Computed values

Q: What does r2SCAN+rVV10 give for the (110) surface plane of MgCd2Se2S (Cmc21, #36) (outermost layer MgCdSeS, subsurface CdSe)?
A: The out-of-plane displacement of outer selenium atoms (positive away from the slab centre) is 0.19 Å, the out-of-plane displacement of outer cadmium atoms (positive away from the slab centre) is -0.45 Å, the out-of-plane displacement of outer sulfur atoms (positive away from the slab centre) is 0.10 Å and the out-of-plane displacement of outer magnesium atoms (positive away from the slab centre) is -0.47 Å.

Q: What does DFT-r2SCAN give for the (0001) surface plane of Ba6Pd2Ag intermetallic (P-31m, #162) (outermost layer half a plane of Ag, subsurface 3 Ba)?
A: The out-of-plane displacement of outer silver atoms (positive away from the slab centre) is -0.03 Å.

Q: What does DFT-r2SCAN give for the (01-12) surface plane of aluminum selenate (R-3, #148) (outermost layer half a plane of O, subsurface half a plane of O and O)?
A: The out-of-plane displacement of outer oxygen atoms (positive away from the slab centre) is 0.17 Å.

Q: What does DFT-r2SCAN give for the (210) surface of LaInF6 (Fm-3m) (ending in F over F and LaInF2)?
A: The out-of-plane displacement of outer fluorine atoms (positive away from the slab centre) is 1.00 Å.

Q: What does r2SCAN+U give for the (201) surface plane of barium gadolinium iron oxide (BaGdFe2O5) (Pmma, #51) (outermost layer half a plane of Ba, subsurface 2 O)?
A: The out-of-plane displacement of outer barium atoms (positive away from the slab centre) is -0.25 Å.

Task: estimate the DFT-r2SCAN result for the (0001) surface plane of shandite Rh3Sn2S2 (outermost layer half a plane of Sn, subsurface S).
Answer: out-of-plane displacement of outer tin atoms (positive away from the slab centre) -0.02 Å

Q: What does DFT-r2SCAN give for the (0001) surface of Ni2Pt7 (P-31m) (ending in 3 Pt over Ni2Pt)?
A: The out-of-plane displacement of outer platinum atoms (positive away from the slab centre) is -0.03 Å.

Q: What does r2SCAN+U give for the (110) surface of Ca2Ni3O8 (C2/m) (ending in O over O and Ca)?
A: The out-of-plane displacement of outer oxygen atoms (positive away from the slab centre) is -0.22 Å.

Q: What does DFT-r2SCAN give for the (100) surface of Nd2Zn5Sn (Cmcm) (ending in Nd2Zn5Sn over Nd2Zn5Sn)?
A: The out-of-plane displacement of outer tin atoms (positive away from the slab centre) is 0.05 Å.

Task: estimate the DFT-r2SCAN result for the (210) surface plane of ordered Mg0.25Cd0.75O (P-43m, #215) (outermost layer half a plane of MgCd, subsurface O).
Answer: out-of-plane displacement of outer magnesium atoms (positive away from the slab centre) -0.35 Å and out-of-plane displacement of outer cadmium atoms (positive away from the slab centre) -0.21 Å

Task: estimate the DFT-r2SCAN result for the (001) surface of iridarsenite (IrAs2) (P21/c) (ending in As over As and Ir).
Answer: out-of-plane displacement of outer arsenic atoms (positive away from the slab centre) -0.27 Å

Task: estimate the DFT-r2SCAN result for the (11-20) surface of Ba7Pd(BO3)6 (R-3) (ending in half a plane of Ba2O2 over Ba).
Answer: out-of-plane displacement of outer oxygen atoms (positive away from the slab centre) -0.12 Å and out-of-plane displacement of outer barium atoms (positive away from the slab centre) -0.26 Å

Task: estimate the DFT-r2SCAN result for the (100) surface plane of lanthanum orthoantimonate (P21/c, #14) (outermost layer O, subsurface La).
Answer: out-of-plane displacement of outer oxygen atoms (positive away from the slab centre) -0.05 Å

Q: What does DFT-r2SCAN give for the (10-10) surface plane of alpha-Na2MgPb (outermost layer half a plane of Mg, subsurface Na2Pb)?
A: The out-of-plane displacement of outer magnesium atoms (positive away from the slab centre) is -0.31 Å.

Task: estimate the DFT-r2SCAN result for the (01-12) surface plane of mu-Nb6Co7 (R-3m, #166) (outermost layer Nb2Co2, subsurface Co).
Answer: out-of-plane displacement of outer cobalt atoms (positive away from the slab centre) -0.04 Å

Q: What does DFT-r2SCAN give for the (11-20) surface plane of ordered Sc2ZnIn0.5Ga0.5 (R-3m, #166) (outermost layer Sc4Zn2InGa, subsurface Sc4Zn2InGa)?
A: The out-of-plane displacement of outer zinc atoms (positive away from the slab centre) is -0.08 Å, the out-of-plane displacement of outer indium atoms (positive away from the slab centre) is 0.28 Å and the out-of-plane displacement of outer gallium atoms (positive away from the slab centre) is -0.06 Å.

Q: What does DFT-r2SCAN give for the (112) surface plane of tantalum boride (Ta3B4) (Immm, #71) (outermost layer B, subsurface TaB)?
A: The out-of-plane displacement of outer boron atoms (positive away from the slab centre) is -0.05 Å.

Q: What does DFT-r2SCAN give for the (010) surface plane of AgVTeO5 (P21/c, #14) (outermost layer Ag (out of AgO), subsurface O (out of AgO), O, V, O, Te, O and O)?
A: The out-of-plane displacement of outer silver atoms (positive away from the slab centre) is -0.81 Å.

Task: estimate the DFT-r2SCAN result for the (510) surface plane of monoclinic cobalt monogermanide (outermost layer Ge, subsurface Ge and 4 Co).
Answer: out-of-plane displacement of outer germanium atoms (positive away from the slab centre) -0.09 Å

Task: estimate the r2SCAN+rVV10 result for the (10-110) surface of PbSb2Te4 (R-3m) (ending in Te over Sb).
Answer: out-of-plane displacement of outer tellurium atoms (positive away from the slab centre) -0.10 Å

Q: What does r2SCAN+rVV10 give for the (010) surface of Ca3Bi2O (Cmcm) (ending in Ca over Bi)?
A: The out-of-plane displacement of outer calcium atoms (positive away from the slab centre) is -0.19 Å.

Task: estimate the r2SCAN+rVV10 result for the (011) surface plane of C13H10CdFNO5 (P-1, #2) (outermost layer O, subsurface 2 H).
Answer: out-of-plane displacement of outer oxygen atoms (positive away from the slab centre) -0.34 Å

Q: What does DFT-r2SCAN give for the (211) surface plane of Eu5Pb3 intermetallic (I4/mcm, #140) (outermost layer Eu, subsurface Eu and Eu)?
A: The out-of-plane displacement of outer europium atoms (positive away from the slab centre) is -0.24 Å.

Q: What does DFT-r2SCAN give for the (100) surface plane of MnCoGa2 intermetallic (P4/mmm, #123) (outermost layer half a plane of Ga, subsurface MnCo)?
A: The out-of-plane displacement of outer gallium atoms (positive away from the slab centre) is -0.05 Å.